crystal & space group & system & theory & mean electron mass [electron masses] & measured \\
\hline
YAlN2 & C2/m & - & r²SCAN & 0.44 & - \\
anduoite (ruthenium diarsenide) & - & +1.5% uniaxial strain along [010], other dimensions held & GGA-PBE & 0.75 & - \\
Sc2GaAlS6 & R3 & - & GGA-PBE & 1.19 & - \\
YLaMgO$_4$ & I4mm, #107 & - & GGA-PBEsol & 0.53 & - \\
Pb3Ti2SnO9 & Pm & +2.25% biaxial strain in the (001) plane & LDA+U & 0.88 & - \\
Hf3ZrO8 & P-4m2 & -1.6% biaxial strain in the (100) plane & AM05 & 0.86 & - \\
GeSi5N8 & Pm & +1% uniaxial strain along [100] & GFN1-xTB (tight binding) & 0.93 & - \\
ordered PbZr$_{0.5}$Ti$_{0.5}$O$_3$ & Fm-3m, #225 & - & PBE+U & 0.28 & - \\
Ga$_2$InP$_3$ & R3, #146 & - & GGA-PBEsol & 0.12 & - \\
MgZnIn4O8 & F-43m & - & BLYP & 0.18 & - \\
silicon carbide (SiC) & P6$_3$mc, #186 & - & GFN1-xTB (tight binding) & 0.57 & SiC (phase not stated): electron mass = 0.6 m_e \\
ordered In$_{0.2}$Al$_{0.8}$P$_{0.5}$Sb$_{0.5}$ & Cm, #8 & - & PBE+D3 & 0.38 & - \\